At the r2SCAN level, Nb5CN4 (R-3m) (at 20 GPa) shows a volume strain εV of -5.527 %.